DFT results

At the DFT (LDA) level, Au2CdSiSe2STe (space group Cm) (remark: doubtful: it relaxed to a cell whose proportions differ from the given one's by over 8%) shows a formation enthalpy of -0.1 eV atom⁻¹.
According to hybrid DFT (HSE06), cubic CuZnGe (space group F$\bar{4}$3m) (at the lattice parameters of AuZnGe) (remark: without LO-TO splitting) has a highest optical phonon frequency at Γ of 138 cm⁻¹.
At the PET-MAD-S 1.6 (machine-learned potential) level, hexagonal TiMoAl (space group P6$_3$/mmc) shows a formation enthalpy of -0.3 eV atom⁻¹.
At the hybrid DFT (HSE06) level, rhombohedral Na$_2$SrGeBr$_6$ (space group R3) (at the lattice parameters of Na$_2$SrSnBr$_6$) (remark: without LO-TO splitting) shows a highest optical phonon frequency at Γ of 160 cm⁻¹.